Computed values

Q: What does PBEsol give for the (001) γ′-Cu3Al surface (13.7 Å slab)?
A: The near-Fermi-level density of states (DOS, window half-width ≈ 0.2 eV) is 0.302 states/eV per atom.

Q: What does PBE give for the (100) Al1 As1 Ni1 Pt1 surface (Pmn21, No. 31) (7.4 Å slab)?
A: The electron work function is 4.70 eV.

Q: What does optB88-vdW give for As2 Ga1 In3 P1 Sb1 (Pm, No. 6)?
A: The highest Γ-point phonon frequency of the simulation cell is 294.9 1/cm and the energy of mixing ΔE_mix (reference states: In3GaPAs3 and In3GaPSb3, both in space group Pmm2) is 12.72 meV atom⁻¹.

Task: estimate the PBEsol result for the (010) surface of AgTlSe (Pnma) (4.6 Å film).
Answer: CBM depth below vacuum 3.42 eV

Task: estimate the PBE+D3 result for the (110) Ca1 Li4 N2 surface (I41/amd, No. 141) (6.6 Å slab) (remark: doubtful: it includes the strain energy of another functional's geometry).
Answer: E_surf 1.94 J/m²

Q: What does PBE+D3(BJ) give for Bi_Sn (site 4 of 4) in S7 Se1 Sn4 (Pm, No. 6) (1 in every 8 substituted) (remark: doubtful: the moment doesn't fit the electron count, so bands are partly filled on this k-mesh)?
A: The calculated E_gap (HOMO-LUMO) is 0.000 eV.

Q: What does PBEsol give for the (010) P2 W1 surface (Cmc21, No. 36) (5.6 Å slab)?
A: The average nearest-neighbour interatomic distance is 2.302 Å, the separation of the film's two opposite outermost atomic planes is 4.590 Å and the minimum nearest-neighbour distance is 2.224 Å.

Task: estimate the r2SCAN result for MgSn2GeO4 (Pm).
Answer: hole eff. mass (directional harmonic avg.) 1.082 m₀

Q: What does PBE give for the (110) Hf1 Zn1 Zr1 surface (I4mm, No. 107) (9.1 Å slab)?
A: The electron work function is 4.17 eV.

Task: estimate the PBE result for a sheet of Nb1 Se2 (P63/mmc, No. 194) (layer count 1) (remark: doubtful: it includes the strain energy of another functional's geometry).
Answer: formation energy from the elements -0.87 eV per atom

Task: estimate the PBE0@PBE result for a sheet of Hf1 S4 Zr1 (C2/m, No. 12) (2-layer).
Answer: calculated Eg (direct) 2.662 eV

Task: estimate the PBEsol result for a neutral Sc-on-In antisite in ScInGa2O6 (R3) (40-atom cell).
Answer: calculated widest DOS gap near the Fermi level EF 3.144 eV and calculated E_gap (HOMO-LUMO) 3.144 eV

Task: estimate the PBE result for neutral Vac_Ca in Al2 Ca1 Si2 (P-3m1, No. 164) (+1% biaxial (0001) strain, 30-atom supercell, elemental reference states).
Answer: formation enthalpy 3.36 eV

Task: estimate the SCAN result for neutral Y_i in hcp Y (P63/mmc, No. 194) (36-atom simulation cell).
Answer: near-Fermi-level density of states (DOS, window half-width ≈ 0.4 eV) 1.432 states/eV per atom

Task: estimate the HSE06 result for the (010) KNO3-IV surface (5.3 Å slab).
Answer: CBM depth below vacuum 1.91 eV

Task: estimate the rev-vdW-DF2 result for W_Mo in Mo1 Nb1 Te4 (P-6m2, No. 187) (1 in every 4 substituted).
Answer: substitution energy 0.60 eV